Calculated properties

Compound, Space group, Case, Theory, Remark, Result
tetragonal TiAl3, "I4/mmm, No. 139", "D022 structure, in tension along [001], other stresses relaxed", RPBE, -, true tensile stress (at 15% tensile strain) 19.8 GPa; true tensile stress (at 17.5% tensile strain) 21.3 GPa; true tensile stress (at 20% tensile strain) 22.3 GPa
Mg-substituted 3C-SiC (F-43m) at a doping level of 3.0×10²¹ atoms/cm³ (6.25% of C lattice positions), -, "periodic array of neutral dopants, at the undoped r2SCAN lattice, site symmetry 3m", DFT (r2SCAN), "not checked against measurements; another form is close in energy, and other methods may prefer it", mean nearest-neighbor distance of Mg 2.265 Å; shortest nearest-neighbor distance of Mg 2.081 Å; longest nearest-neighbor distance of Mg 2.802 Å; displacement of Mg from the lattice site 1.43 Å; mean nearest-neighbor distance of the replaced atom in the undoped host 1.887 Å; mean linear lattice strain if the cell were freed 1.161 %